Calculated properties

r2SCAN + T-matrix and Boltzmann transport gives a Co_Zn center in indium gallium zinc oxide (space group R3m) (charge-neutral defect with 3 unpaired electrons, ordered configuration, averaged over crystal directions) (remark: this method missed its lab check; leaves out scattering by the defect's spin or reorientation; the real, disordered material conducts heat much less well) a κ_lat(300 K) at a defect concentration of 1×10¹⁷ cm⁻³ of 24.0 W/(m K), a lattice component of the thermal conductivity at 300 K with 1 × 10¹⁸ defects per cm³ of 24.0 W/(m K), a lattice heat conductivity for 1 × 10¹⁹ defects per cubic centimeter at 300 K of 24.0 W/(m K), a lattice thermal conductivity κL (300 K, 1e20 defects/cm³) of 23.8 W/(m K) and a κph (T = 300 K, n_def = 1 × 10²¹ cm⁻³) of 22.2 W/(m K).
HSE06 (partly with r2SCAN force constants) + T-matrix and Boltzmann transport gives a Sr_Ga center in β-gallium oxide (space group C2/m) (octahedral Ga site, -1 charge state, free-carrier scattering neglected, defect concentration 1×10²⁰ cm⁻³, directionally averaged) (remark: the same calculation in r2SCAN missed its lab check on dopants that give free carriers) a lattice thermal conductivity κL at 300 K in the mass-only approximation for defect scattering of 16.1 W/(m K).